| formula | space group | system | method | remark | result |
|---|---|---|---|---|---|
| RuAl2 | Fddd | -0.75% uniaxial strain along [010] | r2SCAN | without LO-TO splitting | highest Γ-point phonon frequency 476 cm⁻¹ |
| AgIn$_2$SbS$_2$ | I-4m2, no. 119 | - | PET-MAD-S 1.6 (machine-learned potential) | without LO-TO splitting | highest Γ-point phonon frequency 267 cm⁻¹ |
| HfZnIn$_2$ | P4/mmm, no. 123 | - | rMS-RPBEl | - | density of states N(E) averaged over approximately E$_F$ ± 0.2 eV 0.320 states/eV per atom |
| MgSc$_3$Co$_2$ | P4/mmm, no. 123 | - | PBEsol | doubtful; without LO-TO splitting | highest Γ-point phonon frequency 305 cm⁻¹ |